{"formula": "AuC2Li", "sg": "P-6m2, hexagonal", "xc": "r2SCAN+D4", "formation energy per atom [eV/atom]": 0.21}
{"formula": "TaRuSb", "sg": "F-43m", "xc": "DFT-r2SCAN", "formation energy per atom [eV/atom]": -0.46}
{"formula": "Ba2IrNbO6", "sg": "P4/mmm, tetragonal", "xc": "DFT-r2SCAN", "formation energy per atom [eV/atom]": -2.57}
{"formula": "Ga8K3Zn", "sg": "I-4m2, tetragonal", "xc": "DFT-PBEsol", "formation energy per atom [eV/atom]": -0.15}